Calculated properties

Q: What does optB88-vdW//PBE0-D3(BJ) give for the gas-phase reaction CH2CHOH → CH2CO + H2 (remark: not checked against measurements)?
A: The reaction enthalpy ΔrH at T = 298 K is 52.3 kJ mol⁻¹.

Task: estimate the CCSD(T)//ωB97X-D3(BJ) result for the gas-phase reaction MoCl5 + SiH(NH2)3 → MoHCl4 + SiCl(NH2)3 (second reactant: a molecular model of a hydride on nitride; surface modeled: silicon nitride) (remark: not checked against measurements).
Answer: enthalpy change of the reaction at 298 K -58.5 kJ mol⁻¹

Q: What does ωB97M(2)//PBE0-D3(BJ) give for the gas-phase reaction Zn(OiPr)2 + H2S → Zn(OiPr)(SH) + iPrOH (remark: not checked against measurements)?
A: The reaction enthalpy ΔHr at T = 298 K is -52.0 kJ mol⁻¹.

Task: estimate the PBE0-D3(BJ)//ωB97X-D3(BJ) result for the gas-phase abstraction IrF6 + SiCl3 → IrF5 + SiCl3F (remark: the same calculation in ωB97M-V missed its lab check on transition metals' reaction enthalpies; a ground state's spin is unsure; strong spin-orbit coupling is left out).
Answer: enthalpy change of the reaction at 298 K -290.2 kJ mol⁻¹